Computed values

HSE06 on r2SCAN geometries run on amorphous In-Ga mixed oxide with a molar In-to-Ga ratio of 3:1, O atom (bonded to 3 In and 1 Ga; 2.79 Å from the defect) at interstitial H (charge -1; as H on metal; nearest metals In at 1.8 Å, In at 1.9 Å, Ga at 2.8 Å, Ga at 3.0 Å and Ga at 3.7 Å) (remark: such values missed their lab check; a learned potential made the glass; usually not the lowest form at this charge) finished: C_Q(¹⁷O) = 2.17 MHz
r2SCAN-D4//ωB97X-D3(BJ) run on electron-induced heterolysis Sb(SH)2 → Sb(SH)⁺ + SH⁻ in the gas phase (remark: not checked against measurements) finished: thermodynamic energy threshold E_thr at 0 K = 8.17 eV
PBE0-D3(BJ)//ωB97X-D3(BJ) run on gas-phase dissociative ionization e⁻ + PCl2(OtBu) → PCl2⁺ + OtBu + 2 e⁻ (remark: not checked against measurements) finished: thermodynamic energy threshold E_thr at 0 K = 12.19 eV
HSE06 (relaxed in HSE06) run on interstitial F in amorphous In-Ga-Zn oxide (In:Ga:Zn = 5:1:6), at a site where it rests at charge -1 as a fluoride ion, with F bonded to Zn at 1.99 Å, In at 2.06 Å, Fermi level at the conduction band minimum, against ½F2 (remark: a learned potential made the glass; not checked against measurements; one site in one model) finished: charged-state formation energy (q = -1) = -2.91 eV
ωB97M-V/SMD//B3LYP-D4 run on transformation of CH3C(O)OOH plus SiHF2(SiH3) into CH3COOH plus SiHF2(OSiH3) under aqueous conditions, 1 molar in pure water, molecules treated as undissociated, explicit solvent omitted (remark: checked against only a few measurements) finished: ΔG of reaction (25 °C) = -555.5 kJ/mol, change in electronic energy on reaction = -562.2 kJ/mol
HSE06 on r2SCAN geometries run on amorphous In-Ga mixed oxide with a molar In-to-Ga ratio of 1:1, O atom (bonded to 2 In and 1 Ga; 3.07 Å from the defect) at interstitial H (charge +1; as a hydroxyl; nearest metals Ga at 2.4 Å, In at 2.7 Å, Ga at 3.0 Å, Ga at 3.0 Å and In at 3.1 Å) (remark: such values missed their lab check; a learned potential made the glass; the sign means little, as η is near 1) finished: C_Q(¹⁷O) = 2.52 MHz
r2SCAN with HSE06 band edges run on ZnInGaO4 (indium gallium zinc oxide) (R3m), Si substitutional on O (Si_O), site 3a, first shell 1 × Zn and 3 × In at 2.13 Å on average, μi = μi(elemental) (remark: a lower state may be missing; an unsure finite-size correction; not checked against measurements) finished: E_form (EF at midgap) = 0.21 eV, preferred defect charge q with the electron chemical potential at mid-gap = 4 e
ωB97M-V/SMD//B3LYP-D4 run on INT2 for Hf–O bond cleavage in Hf(OH)3-OHf(OH)3 (HfO2 cluster model) by aqueous HF2⁻, 1 further explicit water, etchant at 1 mol/L, a path on which the metal first binds the new group; at this point: with the bond whole and a new group other than water on the metal finished: bond order (Wiberg) of the Hf–O linkage to the departing fragment = 0.74, partial charge on the central Hf from IAO population analysis = 1.73 e, leaving-oxygen IAO charge = -0.89 e
HSE06 on r2SCAN geometries run on amorphous In-Ga-Zn oxide (In:Ga:Zn = 2:1:1), In atom (bonded to 5 O; 3.30 Å from the defect) at interstitial H (charge +1; as a hydroxyl; nearest metals Zn at 2.5 Å, In at 2.7 Å, In at 2.8 Å, In at 3.2 Å and In at 3.2 Å) (remark: such values missed their lab check, which had only other elements; a learned potential made the glass) finished: indium-115 quadrupolar coupling C_Q = 223 MHz
ωB97M-V/SMD//B3LYP-D4 run on aqueous cleavage of the Ge-O bond of GeH2(GeH3)-OH (a cluster model of germanium) by HF with H3O⁺, explicit solvation by 3 extra waters, 1 molar etchant in preassociated form, associative channel (remark: this method missed its lab check) finished: Eel(reactant complex) − Eel(separated reactants) = -49.0 kJ/mol, electronic energy of TS1 (Ge–F bond formation and H transfer) relative to the separated reactants = -42.5 kJ/mol, ΔEel(separated reactants → intermediate adduct) = -59.5 kJ/mol, electronic energy ΔE of the product complex referenced to the free reactants = -65.4 kJ/mol
PBE0-D3(BJ)/SMD//B3LYP-D4 run on Ti-N cleavage by Cl⁻(aq) in Ti(OH)3-NHTi(OH)3 (oxidized Ti nitride surface, cluster model), with 3 extra explicit water molecules and 1 M etchant, route where the new group first attaches to the metal (remark: this method missed its lab check; a lower path may exist; the metal has fewer neighbors than in many solids, so may react far more easily than its film; the metal may hold too few waters; ωB97M-V's barriers on metals are below measured ones; forms with a further bridge, which can be much lower, were left out) finished: ΔG‡(25 °C, largest rise from reactants or any earlier minimum) = 104.5 kJ/mol, base-10 logarithm of the per-bond Eyring rate in s⁻¹ at 25 °C and an etchant concentration of 1 mol L⁻¹ = -5.5
B2GP-PLYP-D3(BJ)//ωB97X-D3(BJ) run on gas-phase electron-impact dissociative ionization e + Si(O)HBr → SiOBr⁺ + H + 2e (remark: not checked against measurements) finished: thermodynamic energy threshold E_thr at 0 K = 12.40 eV
HSE06 run on zincblende gallium arsenide (F-43m), As antisite on the Ga site (As_Ga), overall spin moment 0 μB when the defect charge is +2, 1 μB when it is +1 finished: configuration coordinate displacement ΔQ for the +2/+1 transition = 1.76 amu^½ Å, largest single-atom relaxation between charge states +2 and +1 = 0.08 Å
optB88-vdW//rev-vdW-DF2 run on surface reaction CH2CO_ads → CH2C_ads + O_ads on single-crystal Ru(0001) (remark: the same calculation in rev-vdW-DF2 missed its lab check) finished: activation barrier relative to the adsorbed reactant = 1.01 eV, transition-state level on the energy profile, with the gas-phase reactant as zero = -0.99 eV
HSE06 on r2SCAN geometries run on amorphous In-Ga-Zn oxide (In:Ga:Zn = 3:1:2), Ga atom (bonded to 4 O; 3.56 Å from the defect) at an O vacancy holding one H (charge -1; as H on metal; the missing O was bonded to 2 In and 1 Ga; nearest metals In at 2.0 Å, In at 2.3 Å, Ga at 2.4 Å, Ga at 3.0 Å and Zn at 3.5 Å) (remark: such values missed their lab check; a learned potential made the glass; metals trap two of the electrons, and in HSE06 such forms are almost never as stable as charge +1) finished: quadrupole interaction constant C_Q of the ⁷¹Ga nucleus = 23.1 MHz
DLPNO-CCSD(T)/CBS//B3LYP-D4 plus ωB97M-V/SMD solvation run on the aqueous cleavage of the Si-O bond of SiF3-OSiH3 (a cluster model of SiO2) by HCl, 3 further explicit waters, etchant at 1 mol/L, its parts already together, associative path (remark: this method missed its lab check) finished: Gibbs energy of the third reaction intermediate (adduct) minus the summed Gibbs energies of the individual reactants at 25 °C = 55.4 kJ/mol, ΔG(separated reactants → TS4) at 25 °C (H transfer with Si–O bond breaking) = 84.6 kJ/mol, G_rel of the product complex (25 °C, reference: infinitely separated reactants) = 59.6 kJ/mol
optB88-vdW//rev-vdW-DF2 run on the reaction Mo(C2H5)F4* + H* → MoF4* + C2H6* on Mo(110) (remark: this method puts whole depositions too far uphill) finished: reaction energy with each species adsorbed separately = -0.12 eV
PBEsol (partly with r2SCAN force constants) + T-matrix and Boltzmann transport run on zincblende indium phosphide (F-43m), C substitutional on In (C_In), +1 charge state, 1 × 10²⁰ defects per cm³, excluding phonon scattering by free carriers (remark: the same calculation in r2SCAN missed its lab check on dopants that give free carriers; the defect's scattering is probably a little low) finished: lattice thermal conductivity at room temperature with defect scattering from force-constant changes only = 24.1 W m⁻¹ K⁻¹
HSE06+rVV10 on r2SCAN+rVV10 geometries run on single Mo atom on free-standing ML 1T-ZrS2 with a top-bottom S vacancy pair at the shortest possible separation (remark: not checked against measurements; may not be converged; the empty opening is metastable; assumes that the spin changes freely) finished: energy barrier for passing through the monolayer from its lowest-energy site = 1.48 eV
ωB97M-V//ωB97X-D3(BJ) run on the gas-phase dissociative electron attachment e⁻ + SiCpH → SiH⁻ + Cp (remark: not checked against measurements) finished: thermodynamic energy threshold E_thr at 0 K = 2.00 eV
ωB97M-V/SMD//B3LYP-D4 run on solute Si(SiH3)(PH2)(OH)-SiH3 in liquid H2O, bond at the dash intact, prior to any attack finished: Wiberg bond order (WBO) of the silicon–silicon bond to the leaving group = 0.97, partial charge on the central Si from IAO population analysis = 0.65 e, leaving-silicon IAO charge = 0.38 e, E_HOMO = -9.195 eV, ε_LUMO (orbital may be diffuse) = 0.845 eV
HSE06+rVV10 on r2SCAN+rVV10 geometries run on single Ir atom on unsupported pristine trigonal-prismatic (1H) monolayer MoS2 at 4% equibiaxial tensile strain (remark: the same calculation in r2SCAN+rVV10 missed its lab check) finished: depth of the deepest binding site below the free-atom energy (positive if bound) = 3.86 eV, saddle-point energy for passing through, measured from the free-atom limit = -2.51 eV
rev-vdW-DF2 run on an adlayer of atomic Br on Si-terminated TaSi2(10-12), 1.53 nm² cell (remark: not checked against measurements) finished: E_form per adsorbate (mean, 0.7 nm⁻², Br2(g) reference) = -1.92 eV, E_form per adsorbate (mean, 2.6 nm⁻², Br2(g) reference) = -1.93 eV, E_form per adsorbate (mean, 3.9 nm⁻², Br2(g) reference) = -1.90 eV, E_form per adsorbate (mean, 5.2 nm⁻², Br2(g) reference) = -1.89 eV, E_form per adsorbate (mean, 6.5 nm⁻², Br2(g) reference) = -1.80 eV
rev-vdW-DF2//r2SCAN+rVV10 run on α-AlF3(01-12) plus one AlF3 unit, reaction AlI2* + F* → AlFI2(g) at the added Al atom (originally bonded to 5 F), 1.92 nm² slab cell (remark: not checked against measurements; a state may be metastable) finished: energy cost of releasing the etch product from the surface into the gas phase = 2.48 eV
r2SCAN run on Pd15P2 (R-3), r2SCAN structure finished: resistivity–mean free path product for transport along a, constant-λ approximation = 21.8 ×10⁻¹⁶ Ω m², resistivity–mean free path product for transport along c, constant-λ approximation = 23.6 ×10⁻¹⁶ Ω m², resistivity × mean free path (constant MFP, based on direction-averaged conductivity) = 22.3 ×10⁻¹⁶ Ω m²
HSE06 run on h-boron nitride, Ni interstitial (Ni_i) (remark: a lower state may be missing; this method missed its lab check) finished: max. stable charge state q = 2 e
HISS + transition-state theory with r2SCAN prefactors run on H_i in a-In-Ga-Zn-O (In:Ga:Zn = 1:1:4), average over sites (remark: a learned potential made the glass; not checked against measurements; in r2SCAN it would probably ionise first at some sites) finished: log₁₀ Γ (Γ in s⁻¹), minimum-barrier H hop between metal sites, charge -1, T = 100 °C = 2.6, log₁₀ Γ (Γ in s⁻¹), minimum-barrier H hop between metal sites, charge -1, T = 250 °C = 5.6, log₁₀ Γ (Γ in s⁻¹), minimum-barrier H hop between metal sites, charge -1, T = 400 °C = 7.2
r2SCAN on r2SCAN+rVV10 geometries run on free-standing ZrO2 slab (parent phase: polar orthorhombic Pca21, orientation: (111), cation layers: 5), biaxially strained by +3%, bare surfaces, polar axis [001] (remark: not checked against measurements; includes the effect of the field from its faces' net charge) finished: surface excess energy per unit area, averaged over both sides and referenced to the equally strained crystal = 1.377 J m-2, energy above the unstrained bulk P21/c phase = 515.4 meV per cation
PBEsol on HSE06 geometries run on 2H-aluminum nitride, N antisite on the Al site (N_Al), charge -3, spin 1/2, about C1 symmetry, nucleus: Al with 4 N at 1.81 to 1.90 Å, 2.89 Å from the atom with the most spin (remark: the isotropic part lacks core polarization) finished: isotropic ²⁷Al HFCC = -14.1 MHz, ²⁷Al anisotropic hyperfine constant b (A∥ = a + 2b) = 1.25 MHz
HSE06 run on cubic boron arsenide, H–vacancy complex (H_i–Va_As), most stable configuration of each charge state (remark: not checked against measurements) finished: lowest eigenvalue of the elastic dipole tensor in charge state +1, with the Fermi level at the VBM (positive for lattice expansion) = 1.9 eV, intermediate principal value of the elastic dipole tensor (positive = expansive) for charge state +1, Fermi level at the VBM = 1.9 eV, highest elastic dipole principal value for the defect with charge +1, Fermi level at the top of the valence band (expansion positive) = 5.8 eV
ωB97M-V/SMD//B3LYP-D4 run on the aqueous cleavage of the B-O bond of B(OH)2-OSi(OH)3 (a cluster model of borosilicate glass) by acid hydrolysis with H3O⁺, 3 further explicit waters, etchant at 1 mol/L, an alternative to the lowest path found, associative path (remark: this method missed its lab check; probably too high, as the hydronium must stay beside the bond) finished: ΔG‡(25 °C, largest rise from reactants or any earlier minimum) = 77.2 kJ/mol
rev-vdW-DF2 run on the reaction cyclo[CCCH2CHCCCHCH2]* → CCHCH2CCCH2CHC* on Ir(211) (remark: not checked against measurements) finished: reaction energy with each species adsorbed separately = -0.18 eV